Computed values

Task: estimate the r²SCAN+SOC result for hole-type charge carriers in rutile (titanium(IV) oxide).
Answer: Seebeck coefficient at 300 K (doping 1e+18 per cm³) 602 μV/K, Seebeck coefficient at 300 K (doping 1e+19 per cm³) 404 μV/K, Seebeck coefficient at 300 K (doping 1e+20 per cm³) 210 μV/K and Seebeck coefficient at 300 K (doping 1e+21 per cm³) 59 μV/K

Task: estimate the HSE06+SOC result for hole-type charge carriers in silver titanium selenide Ag4TiSe4 in I-42m, #121.
Answer: Seebeck coefficient at 300 K (doping 1e+18 per cm³) 592 μV/K, Seebeck coefficient at 300 K (doping 1e+19 per cm³) 395 μV/K, Seebeck coefficient at 300 K (doping 1e+20 per cm³) 202 μV/K and Seebeck coefficient at 300 K (doping 1e+21 per cm³) 65 μV/K

Task: estimate the r²SCAN+SOC result for hole-type charge carriers in tetragonal strontium molybdate(VI).
Answer: Seebeck coefficient at 300 K (doping 1e+18 per cm³) 735 μV/K, Seebeck coefficient at 300 K (doping 1e+19 per cm³) 536 μV/K, Seebeck coefficient at 300 K (doping 1e+20 per cm³) 341 μV/K and Seebeck coefficient at 300 K (doping 1e+21 per cm³) 162 μV/K

Q: What does r²SCAN+SOC give for hole-type charge carriers in strontium calcium germanide SrCa3Ge2 in Pmc21, #26 (remark: The undoped crystal's own electrons and holes change the coefficient by 10 μV/K or more up to 10¹⁸ per cm³ at 600 K and up to 10¹⁹ at 900 K, and the second set's often at heavier doping and lower temperature too. Those values, of which some even have their sign reversed, hang on the gap, and on giving electrons and holes the same relaxation time. r2SCAN usually makes a gap too narrow. HSE06 gives these bands a gap of 0.81 eV)?
A: The Seebeck coefficient at 300 K (doping 1e+18 per cm³) is 502 μV/K, the Seebeck coefficient at 300 K (doping 1e+19 per cm³) is 306 μV/K, the Seebeck coefficient at 300 K (doping 1e+20 per cm³) is 134 μV/K and the Seebeck coefficient at 300 K (doping 1e+21 per cm³) is 48 μV/K.